DFT results

CdHfF6 (Fm-3m), (001) surface, 4.2 Å film by rev-vdW-DF2 => electron affinity 5.25 eV
SnMgPAs (010) (Cc, #9), 4.2 Å film by HSE06 => electron affinity 3.91 eV
VHf$_{2}$N$_{3}$ (P$\bar{3}$m1, #164), W$_{V}$ center, 1 in 4 by MS-PBEl (remark: doubtful) => density of states within about 0.4 eV of the Fermi level 0.498 states/eV per atom
SnZn$_{2}$Se$_{4}$ (I$\bar{4}$2m, #121), neutral V$_{Sn}$ center, 35-atom cell by r2SCAN => computed widest gap near the Fermi level 1.669 eV, computed gap between filled and empty levels 1.669 eV
Na$_{3}$BrI$_{2}$ (Immm, #71) by MACE-MPA-0 (machine-learned potential) => volume 32.4 Å³/atom
Cu$_{5}$Au$_{6}$ (001) (Immm, #71), 11.8 Å film by HSEsol => work function 4.91 eV
tetragonal Nb₆VPt (I4/mmm), neutral vacancy on the vanadium sublattice, 32-atom cell, from the pure elements by r2SCAN => formation energy 1.80 eV
Cr$_{3}$V (Cmcm, #63), neutral Vac$_{Cr}$ center (next to 4 Cr and 4 V), 32-atom cell, V-rich by MS-B86bl (remark: doubtful: it includes the strain energy of another functional's geometry) => formation energy 3.18 eV